Simulation summary

| compound | space group | system | method | result |
|---|---|---|---|---|
| rhombohedral Fe2GaVO6 | R3 | - | r²SCAN+U | atomic volume 10.1 Å³/atom |
| tetragonal CuFeBr4 | P-42c | - | r²SCAN+U+rVV10 | atomic volume 27.8 Å³/atom |
| trigonal potassium scandium diphosphate | P312 | start: r²SCAN | GW (G₀W₀@r²SCAN) | theoretical E_gap 8.85 eV |
| BaO2H2(O2) | C2/c | - | HSE06 | theoretical E_gap 5.25 eV |
| KLi2BSe3 | P21/m | - | PBE | atomic volume 28.7 Å³/atom |
| tetragonal GdAu2Si2 | I4/mmm | - | PBE | net spin moment 0.00 μ_B/atom |
| TlSe-type In0.5Ga0.5Se | - | - | PBE | theoretical E_gap 0.00 eV |
| orthorhombic indium monofluoride | Fddd | - | HSE06 | theoretical minimum vertical gap between the valence and conduction bands 1.49 eV |
| rhombohedral Ag3BiS3 | R3c | - | HSE06 | theoretical E_gap 1.50 eV |
| orthorhombic KGd2CuS4 | Cmcm | - | r²SCAN+rVV10 | atomic volume 22.9 Å³/atom |
| monoclinic W2Re3Co3B4 | Pm | - | r²SCAN | atomic volume 10.5 Å³/atom |
| tetragonal potassium orthophosphate | I-42m | - | r²SCAN | net spin moment 0.00 μ_B/atom |
| ilmenite silver antimonate | - | - | r²SCANh | net spin moment 0.00 μ_B/atom |
| trigonal Mn2PI | P-3m1 | transition: Néel | PBE force theorem | Curie-Weiss temperature ΘCW from force-theorem exchange parameters -2128 K; force-theorem magnon bandwidth 157 meV; speed of spin waves within the force-theorem approach 19.5 km s⁻¹ |
| Sb2(HPO3)3 | P-1 | - | r²SCAN+rVV10 | net spin moment 0.00 μ_B/atom |
| cubic thallous chloride | Fm-3m | - | PBE | net spin moment 0.00 μ_B/atom |